Crystal & Case & Functional & Remark & Result \\
\hline
W(CO)6 on Si(111) whose top Si atoms each carry one H & non-dissociative adsorption, θ = 0.87 nm⁻² & r²SCAN+rVV10 & - & q_ads (Bader, net) -0.03 e; vacuum-level change caused by the adsorbate -0.03 eV \\
Rh(CH3)(PF3)2 adsorbed on the Rh(211) surface & - & rev-vdW-DF2 & some starts fell apart, so it may be short-lived & total net Bader charge summed over the adsorbate atoms -0.26 e; work function shift on adsorption at 1 adsorbate per 1.78 nm² 0.20 eV; highest-frequency harmonic mode of the adsorbate 3060 1/cm \\
SiH2(NHtBu)2 adsorbed on TiN(111), with a full layer of NH in the places of the next N & non-dissociative adsorption, θ = 0.68 nm⁻² & r²SCAN+rVV10 & an idealized termination & q_ads (Bader, net) 0.01 e; Δφ upon adsorption 0.24 eV \\
EtSH/Ru(0001) (clean surface) & non-dissociative adsorption, θ = 0.99 nm⁻² & r²SCAN+rVV10 & at best metastable, as a reacted form is lower in r2SCAN+rVV10 & q_ads (Bader, net) 0.01 e; Δφ upon adsorption -1.14 eV \\